{"compound": "rearranged form of bare β-Si3N4(0001), after adsorbing 12.0 H per nm²", "system": "reaction H(g) → H(surface), 1.50 nm² cell", "method": "r2SCAN+rVV10", "remark": "not checked against measurements; a rebuilt layer, which a real surface needn't reach; its edge-sharing tetrahedra may be unusually reactive", "cumulative average reaction energy up to this coverage, starting from zero [eV]": -3.63}
{"compound": "HfO2:(Al,H) in the polar Pca2₁ phase, 3.12% cation-site Al and 1.56% anion-site H", "system": "stress-free, one Hf31AlO63H SQS, monodomain, 1 = long axis, 3 = polarization direction with fluorite as the nonpolar reference", "method": "r2SCAN meta-GGA", "remark": "not checked against measurements", "stress-form piezoelectric constant (e33) [C m⁻²]": -1.44, "stress-form piezoelectric constant (e31) [C m⁻²]": -1.97, "stress-form piezoelectric constant (e32) [C m⁻²]": -1.51, "stress-form piezoelectric constant (e15) [C m⁻²]": -0.35, "stress-form piezoelectric constant (e24) [C m⁻²]": 0.62}
{"compound": "B1 magnesia", "system": "magnesium-site technetium, charge +3, spin 1, about D4h symmetry, nucleus: Mg with 6 O at 2.03 to 2.18 Å, 3.06 Å from the atom with the most spin, mean of 8 alike", "method": "HSE06 hybrid DFT", "remark": "the isotropic part lacks core polarization", "²⁵Mg A-tensor eigenvalue closest to zero [MHz]": -0.81, "principal value of A(²⁵Mg) with the second-largest magnitude [MHz]": -0.82, "²⁵Mg principal hyperfine coupling constant of largest magnitude [MHz]": -1.45}
{"compound": "TiO2", "space_group": "I41/amd", "system": "cleavage on the (001) plane, anatase structure, cut between atomic planes 1.58 Å apart, with O outermost on both sides", "method": "r2SCAN+rVV10 on r2SCAN geometries", "remark": "not checked against measurements", "work of cleavage into two relaxed (1×1) surfaces [J/m^2]": 2.71, "ideal work of separation W_sep to create two unrelaxed surfaces [J/m^2]": 3.04, "rigid-block cohesive strength estimated at the separation of maximum traction in r2SCAN [GPa]": 26.3}